Calculations on Sn3Si4Ge7 [R3m] (biaxially strained by +0.5% in the (0001) plane) with DFT (r2SCAN) yield an atomic volume of 25 Å³/atom. With DFT (r2SCAN), we obtain for barium ditelluride (BaTe2) [I4/mcm] (biaxially strained by +2% in the (001) plane) a mh* (harmonic average over directions) of 0.433 m_0, a strain energy of 6.001 meV/atom and an average in-plane stress (tensile positive) of 1.239 GPa. Calculations on ordered Cd0.5Zn0.5S0.75Se0.25 [P3m1] with DFT (PBE) (remark: doubtful) yield a mean electronic dielectric constant ε∞ of 6.579 and a mean long-wavelength refractive index of 2.565. With WC, we obtain for an isolated sheet of GST124 (GeSb2Te4) an E_vac − E_VBM of 4.8 eV. Calculations on ScTi3O4 [Cmmm] with DFT (PBE) (remark: doubtful: it includes the strain energy of another functional's geometry) yield a formation energy of -2.4 eV/atom. With optB86b-vdW, we obtain for ZrTaC2 [R-3m] an atomic volume of 12 Å³/atom. Calculations on rubidium cadmium fluoride (RbCdF3) [Pm-3m] (at the lattice parameters of CsCdF3) with DFT (PBE) yield a softest optical mode frequency at q = 0 (negative if unstable) of 46.27 cm^-1 and a mean electronic dielectric constant ε∞ of 2.374. With DFT (PBE), we obtain for NaNbS3 [R3c] a formation energy of -0.9 eV/atom. With DFT (PBEsol), we obtain for magnesium silicon nitride (MgSiN2) [P3m1] (at the lattice parameters of MgGeN2) a C33 of 215.6 GPa and a C44 of 62.11 GPa. Calculations on half-Heusler MgNiBi (at 3 GPa) with DFT (LDA) yield an atomic volume of 19 Å³/atom. With DFT (PBEsol), we obtain for LaMnPS [P4/nmm] (at 8 GPa) a volume change of -5.993 %. With GFN1-xTB (tight binding), we obtain for cubic gallium nitride (+1.5% [001] uniaxial strain) a strain energy of 0.913 meV/atom and a stress along the uniaxial loading direction (positive for tension) of 1.508 GPa. With DFT (PBE), we obtain for PtNi3GeSi3 [Pm] (remark: doubtful: it includes the strain energy of another functional's geometry) a formation energy of -0.5 eV/atom. Calculations on TaNbO4 [Cmmm] (at 4 GPa) with DFT (PBE) yield a lattice parameter along the a axis of 6.993 Å, a b-axis lattice constant of 7.000 Å, a length of lattice vector c of 2.888 Å, a mass per unit volume of 7.937 g/cm^3, a mean NN distance of 2.015 Å and a shortest Nb–X distance (X in the first shell) of 2.026 Å. With DFT (PBEsol), we obtain for an isolated sheet of ordered W0.5Mo0.5O3 (remark: doubtful) an electron affinity χ of 8.0 eV. With DFT (PBE), we obtain for Sr2RuSnO6 [I4/m] (+0.75% [110] uniaxial strain) (remark: not the ground state) a total magnetic moment per atom of 0.2 μB per atom. Calculations on MnCuAl4 [I422] with DFT (PBE) yield an atomic volume of 15 Å³/atom. With DFT (LDA), we obtain for Fe2Co2PdNi3 [Pmm2] (remark: doubtful: it includes the strain energy of another functional's geometry) a formation energy of 0.0 eV/atom. With DFT (r2SCAN), we obtain for SnSi2CGe2 [P3m1] (at 4 GPa) a DOS near EF (about ±0.2 eV) of 0.261 states/eV per atom. With PBE+D3(BJ), we obtain for ordered PtS1.5Se0.5 [P3m1] (at 1 GPa) an atomic volume of 19 Å³/atom. Calculations on ordered NaTa0.5Nb0.5O3 [P4/mmm] with DFT (r2SCAN) yield a C33 of 462.4 GPa, a C44 of 82.67 GPa, a Poisson's ratio (Hill) of 0.262, a longitudinal sound velocity vl (polycrystalline) of 8.027 km/s, a speed of sound (shear waves, polycrystal) of 4.562 km/s and a Debye temperature from elastic constants of 654.2 K. Calculations on Li2NiMn3O8 [R-3m] (biaxially strained by +0.5% in the (0001) plane) with DFT (PBE) (remark: not the ground state; doubtful: the gap is so narrow that the bands may be crossed or inverted) yield a computed bandgap of 0.0 eV. Calculations on FeInO3 [R32] (at 4 GPa) with r²SCAN+rVV10 yield a max. atomic spin moment ms of 3.806 Bohr magnetons. Calculations on TiMo2 [Fmmm] (-2% [010] uniaxial strain) with EAM (force field) yield an atomic volume of 16 Å³/atom.